formula, symmetry, case, functional, remark, result
isolated slab with 8 metal-atom layers built from bulk P21/c HfO2 in the (110) orientation, -, "3 HF(ads) per side per cell, cell area 38 Å²", LDA on r²SCAN+rVV10 geometries, not checked against measurements, "surface energy (mean of both faces, relative to the crystal and free HF at 0 K) -1.11 J/m2; energy relative to the bulk monoclinic (P21/c) phase and free HF at 0 K -328.7 meV per cation; energy change from the bare film (per HF taken up, negative if favorable) -2.231 eV"
Pt2Si (diplatinum silicide), "I4/mmm, tetragonal", "(110) surface, outer planes as cut: Pt2/Si/Pt2/Si at depths of 0.0/1.4/2.8/4.2 Å, axes: 4.0 × 4.0 × 6.0 Å", optB88-vdW//rev-vdW-DF2, not checked against measurements, surface energy (at mid-range chemical potentials) 2.09 J/m2